We ran r²SCAN with semicore states on an In atom (bonded to 6 O at 2.10 to 2.33 Å) in amorphous InGaZnO4 cooled from the melt at 270 K/ps (defect-free, quenched sample 3) (remark: such values missed their lab check, which had only other elements; a learned potential made the glass; the sign means little, as η is near 1) and found that its quadrupole coupling C_Q of ¹¹⁵In is 173 MHz.